Calculated properties

WGe2 (I4/mmm), -0.5% uniaxial strain along [110]; PBEsol; DOS near E_F (about ±0.2 eV): 0.288 states/eV per atom; average Fermi velocity: 4.628 10⁵ m/s; strain energy E_s: 0.483 meV per atom; σ (uniaxial, tension positive): -2.026 GPa
rhombohedral Cu6 S3 Se1 (R3, rhombohedral); r²SCAN; calculated E_g: 0.0 eV
triclinic P1 Sb3 Si1 Sn1 Zn2 (P1, triclinic); PET-MAD-S 1.6 (machine-learned potential); average volume per atom: 27 Å³ per atom
Cd4SeTe3 (Pm), -1.5% biaxial strain in the (001) plane, other dimensions held; r²SCAN; strain energy E_s: 4.682 meV per atom; average in-plane normal stress (+ tensile, − compressive): -1.535 GPa
trigonal zinc(II) oxide (P3m1, trigonal); BEEF-vdW; calculated E_g: 0.8 eV; vs experiment: ZnO (hexagonal): band gap 3.3 eV (4 K, direct)
tetragonal Cu2 Ga1 In1 S4 (I-4, tetragonal), [001]–[110] shear strain: +3.6%; HSE06 (remark: without LO-TO splitting); highest Γ-point phonon frequency: 350 1/cm
tetragonal S1 Se1 Zn2 (I-42d, tetragonal); PET-OMat-S (machine-learned potential) (remark: without LO-TO splitting); highest Γ-point phonon frequency: 294 1/cm
rhombohedral As2 S6 Ti1 (R3, rhombohedral), -0.75% (0001) biaxial strain; r2SCAN+D3(BJ); average volume per atom: 23 Å³ per atom
antiperovskite tetramanganese nitride (Pm-3m, cubic); LDA; DOS near E_F (about ±0.2 eV): 1.426 states/eV per atom; electron spin polarization in an energy window around E_F: 16.77 %; largest local spin magnetic moment μ_spin: 3.136 μ_B; vs experiment: ordered moment 3.8 μB (for Mn, 1a site)
WSn2S5Te (P3m1); sX-LDA; calculated E_g: 0.0 eV
CaMgW2O8 (I-4); PBEsol (remark: doubtful: the cell is unstable against strain in DFT); compression modulus: 89 GPa
monoclinic Ag1 Au2 Cu2 (C2/c, monoclinic); HSE06; DOS near E_F (about ±0.4 eV): 0.221 states/eV per atom; highest Gamma-point phonon wavenumber of the calculated cell: 195.1 1/cm; mixing energy relative to Au4Ag and Cu4Ag in the Immm structure: -45.41 meV per atom